Within r2SCAN with HSE06 band edges, the C$_{In}$ defect in tetragonal ordered In$_{0.5}$Al$_{0.5}$P (P-4m2) (dopant-favourable growth limit, (Δμ_C, Δμ_In) = (0, -0.76) eV with respect to the elements) (remark: an unsure finite-size correction; not checked against measurements) is found to have a formation energy E$_{f}$ of the defect with charge -3 for a Fermi level at the top of the valence band of 10.42 eV.
Within ωB97M-V//r2SCAN+rVV10, hexafluoroacetylacetone (enol) adsorbed on hydroxylated wurtzite ZnO(0001), with 5.6 bridging OH per nm² (coverage 0.92 per nm², intact) (remark: not checked against measurements; the slab has an unscreened polarization field; a bond of the surface opens) is found to have an energy of adsorption, negative when adsorption is favorable of -2.63 eV.